Simulation summary

crystal & symmetry & functional & remark & result \\
\hline
Nd2CoGe2 & C2/m & r²SCAN & - & C44 57.6 GPa; C55 41.6 GPa; C66 56.2 GPa; C15 -13.6 GPa; C25 3.3 GPa; C35 5.4 GPa \\
C$_{3}$H$_{6}$Br$_{2}$Cu$_{2}$N$_{6}$ & P2$_{1}$/m & r²SCAN+rVV10 & elastically unstable & C11 28.6 GPa; C12 12.5 GPa; C13 16.5 GPa; C22 70.5 GPa; C23 22.9 GPa; C33 26.8 GPa \\
Y2Ir2Ga3 & C2/m & r²SCAN & - & C46 2.0 GPa \\
Ga$_{4}$CuIrSc$_{2}$ & Amm2 & r²SCAN & - & C44 48.8 GPa; C55 75.7 GPa; C66 99.1 GPa \\
Sb$_{2}$AsS$_{2}$ & C2/m & r²SCAN+rVV10 & - & C44 43.0 GPa; C55 11.9 GPa; C66 18.2 GPa; C15 -0.8 GPa; C25 -2.1 GPa; C35 -2.1 GPa \\
V2RuIr & P21/m & r²SCAN & - & C11 418 GPa; C12 195 GPa; C13 194 GPa; C22 345 GPa; C23 210 GPa; C33 442 GPa \\
Cu$_{3}$O$_{5}$B & P2$_{1}$/c & r²SCAN & - & C44 96.1 GPa; C55 24.4 GPa; C66 27.1 GPa; C15 4.8 GPa; C25 6.0 GPa; C35 29.0 GPa \\
YRuRhP2 & I-4m2 & r²SCAN & - & C11 320 GPa; C12 130 GPa; C13 114 GPa; C33 288 GPa; C44 92.7 GPa; C66 145 GPa \\
Ni$_{2}$SrO$_{4}$ & P2$_{1}$/m & r²SCAN+U & - & C46 -0.1 GPa \\
Sn2GeS4 & P21/c & r²SCAN+rVV10 & - & C44 14.9 GPa; C55 12.1 GPa; C66 14.6 GPa; C15 -0.3 GPa; C25 0.2 GPa; C35 -4.5 GPa \\
CuAgIn & Ima2 & r²SCAN & - & C11 146 GPa; C12 76.6 GPa; C13 58.4 GPa; C22 126 GPa; C23 75.9 GPa; C33 144 GPa \\
Al$_{2}$MnTa$_{3}$C & Fd-3m & r²SCAN & - & C11 409 GPa; C12 97.5 GPa; C44 155 GPa \\
Al$_{3}$Cu$_{2}$Ca$_{4}$ & C2/m & r²SCAN & - & C11 44.3 GPa; C12 36.8 GPa; C13 16.4 GPa; C22 82.3 GPa; C23 27.7 GPa; C33 56.7 GPa \\
AlFeCrV & F-43m & r²SCAN & - & C11 265 GPa; C12 111 GPa; C44 127 GPa \\
C12H8AgN3O3S & P-1 & r²SCAN+rVV10 & - & C45 5.2 GPa; C46 1.4 GPa; C56 2.1 GPa \\
In$_{3}$BiS$_{6}$ & P2$_{1}$/m & r²SCAN+rVV10 & - & C46 -3.2 GPa \\